Task: estimate the r²SCAN+rVV10 result for a freestanding ZrO2 membrane with (110) faces and 8 cation layers, derived from the polar oIII polymorph (Pca2_1) (polar axis ∥ c, double-sided H2O adsorption at 4 per 37 Å² per face) (remark: not checked against measurements; some molecules are loosely bound and turn easily; sensitive to the arrangement of H).
Answer: absolute vacuum-level difference between the two surfaces 0.00 eV and ionisation energy change ΔIE from the bare film (bulk band-edge reference, two-face average) 0.70 eV